r2SCAN gives the (311) surface of D03 Fe3Ga in Fm-3m a work function of 4.00 eV. r2SCAN predicts that a D019 Sc3In(0001) slab has a work function of 3.80 eV. r2SCAN+rVV10 gives a Sc3HgN(210) slab in Pm-3m a work function of 3.09 eV. r2SCAN+rVV10 predicts that a SrAg2Bi2(103) slab in P4/nmm has a work function of 4.04 eV. r2SCAN predicts that a Sc2NiSi3(102) slab in Fmmm (no spin) has a work function of 4.15 eV. RPBE gives a Sn4Se4Br(100) slab in I4/m a work function of 4.76 eV. r2SCAN predicts that a MgPtCd(11-20) slab in P6_3/mmc has a work function of 4.14 eV. r2SCAN predicts that a Re2Al(001) slab in I4/mmm has a work function of 4.15 eV. r2SCAN gives a Mg6PtAg5(132) slab in Cmmm a work function of 4.08 eV. r2SCAN gives a VCu2(103) slab in I4/mmm a work function of 4.48 eV. r2SCAN gives a Fe8Ni(311) slab in C2/m a work function of 4.88 eV. r2SCAN gives a CdZr4N3(10-12) slab in P6_3/mmc a work function of 3.10 eV. r2SCAN gives a MgPd2In3(130) slab in Cmcm a work function of 4.12 eV. r2SCAN+rVV10 predicts that a SrGaGe(10-13) slab in P6_3/mmc has a work function of 3.47 eV. PBEsol gives a Sc3Se2S2(001) slab in C2/m a work function of 4.43 eV. r2SCAN predicts that the (103) surface of MgCuZn in Imma has a work function of 4.08 eV. r2SCAN predicts that a Ni5Ga3(221) slab in Cmmm (no spin) has a work function of 4.90 eV. r2SCAN gives the (001) surface of Ca7Ge3N2 in I4/mmm a work function of 3.33 eV. r2SCAN gives a Bi3Cd5O12(40-41) slab in R-3 a work function of 5.86 eV. r2SCAN+rVV10 predicts that a Ta4BTe8(100) slab in Pbam has a work function of 5.13 eV. r2SCAN+rVV10 predicts that a Sc6Te2Se(001) slab in Pnma has a work function of 3.60 eV. r2SCAN gives a Nb3GaSi(021) slab in Cmmm a work function of 4.20 eV. r2SCAN gives the (211) surface of DyAl3 in Pm-3m a work function of 3.81 eV. r2SCAN gives a CaAl2Si2(10-11) slab in P-3m1 a work function of 3.65 eV.